DFT results

| Crystal | System | Theory | Remark | Net spin moment (charge state -1) [μB] | Length of the H atom's shortest bond, to Si (charge state -1) [Å] | Intrinsic atomic orbital (IAO) charge of the H atom (charge state -1) [e] |
|---|---|---|---|---|---|---|
| interstitial H near the interface of SiO2 on the polar faces of 4H-SiC (model 3) | 5.0 Å into the 4H-SiC from interface 1, the Si face, (0001), of 4H-SiC against SiO2, bonded to 1 C + 1 Si at charge +1, bonded to 4 Si at charge -1 | HSE06 | one site in one model; its depth differs with its charge | 0.00 | 1.793 | -0.31 |